Calculated properties

We ran DFT-r2SCAN on Sn5Zn2Ru4Y3 (space group #71) and found that its net magnetization is 0.00 Bohr magnetons per atom.
When YGa (space group Cmcm) is calculated with r2SCAN+rVV10, the net magnetization is 0.13 Bohr magnetons per atom.
We ran r2SCAN+rVV10 on scandium oxide bromide (space group #63) and found that its net magnetization is 0.00 Bohr magnetons per atom.
When Pa3ScN6 (space group #148) is calculated with DFT-r2SCAN, the net magnetization is 0.00 Bohr magnetons per atom.
When AuRbO (space group #139) is calculated with DFT-r2SCAN, the net magnetization is 0.00 Bohr magnetons per atom.
When LiGeSiAs3 (space group #9) is calculated with r2SCAN+rVV10, the net magnetization is 0.00 Bohr magnetons per atom.
We ran r2SCAN+rVV10 on TiHgAg2S4 (space group #82) and found that its net magnetization is 0.00 Bohr magnetons per atom.
When AlBeRe2Si2 (space group #38) is calculated with DFT-r2SCAN (remark: the magnetic order is undecided), the net magnetization is 0.04 Bohr magnetons per atom.
When Ti3Mg2B2O4 (space group #187) is calculated with DFT-r2SCAN, the net magnetization is 0.00 Bohr magnetons per atom.
When SnIn4 (space group #87) is calculated with DFT-PBEsol, the net magnetization is 0.00 Bohr magnetons per atom.
When Ti2LaBaS6 (space group #187) is calculated with r2SCAN+rVV10, the net magnetization is 0.00 Bohr magnetons per atom.
When Sc2PS (space group #166) is calculated with DFT-r2SCAN, the net magnetization is 0.00 Bohr magnetons per atom.
When Zr4P3Te2 (space group #164) is calculated with r2SCAN+rVV10, the net magnetization is 0.00 Bohr magnetons per atom.
When BaPb2As2O8 (space group #166) is calculated with DFT-r2SCAN, the net magnetization is 0.00 Bohr magnetons per atom.
When YTeSeS (space group #63) is calculated with r2SCAN+rVV10, the net magnetization is 0.00 Bohr magnetons per atom.
When Li2GeF6 (space group P-31m) is calculated with r2SCAN+D4, the net magnetization is 0.00 Bohr magnetons per atom.